First-principles data

Formula; Functional; Remark; Result
the reaction CH2NH* → CHNH* + H* on Mo(110); harmonic transition-state theory on RPBE//rev-vdW-DF2; -; "decadic logarithm of the forward rate coefficient in s⁻¹ at 200 °C 10.0; decadic logarithm of the forward rate coefficient in s⁻¹ at 300 °C 10.6; decadic logarithm of the forward rate coefficient in s⁻¹ at 400 °C 11.0; 300 °C reverse rate constant per site at unit coverages, log10(k/s⁻¹) 4.6; log10 of the reaction probability per gas-surface collision at 300 °C 0.0"
Ta(CH3O)3(NH3)* dissociation into Ta(CH3O)2(NH3)* + CH3O* on the nitrogen-terminated (10-11) surface of ε-TaN; harmonic transition-state theory on optB88-vdW//rev-vdW-DF2; the same calculation in rev-vdW-DF2 missed its lab check on barriers; "decadic logarithm of the forward rate coefficient in s⁻¹ at 200 °C 10.3; decadic logarithm of the forward rate coefficient in s⁻¹ at 300 °C 11.1; decadic logarithm of the forward rate coefficient in s⁻¹ at 400 °C 11.8; 300 °C reverse rate constant per site at unit coverages, log10(k/s⁻¹) 5.1"
splitting of CHOH* into CH* + OH* on the mixed aluminum/nickel-terminated NiAl(110) surface; harmonic transition-state theory on r2SCAN+rVV10//rev-vdW-DF2; the same calculation in rev-vdW-DF2 missed its lab check on barriers; "decadic logarithm of the forward rate coefficient in s⁻¹ at 200 °C 11.4; decadic logarithm of the forward rate coefficient in s⁻¹ at 300 °C 11.7; decadic logarithm of the forward rate coefficient in s⁻¹ at 400 °C 12.0; 300 °C reverse rate constant per site at unit coverages, log10(k/s⁻¹) -0.9"
reaction H2* → 2 H* on Si-terminated MnP-type RhSi(011) (axes b < a < c); harmonic transition-state theory on RPBE//rev-vdW-DF2; DFT didn't follow the whole path; "decadic logarithm of the forward rate coefficient in s⁻¹ at 200 °C 6.7; decadic logarithm of the forward rate coefficient in s⁻¹ at 300 °C 7.3; decadic logarithm of the forward rate coefficient in s⁻¹ at 400 °C 7.7; 300 °C reverse rate constant per site at unit coverages, log10(k/s⁻¹) 6.7; log10 of the reaction probability per gas-surface collision at 300 °C -5.0"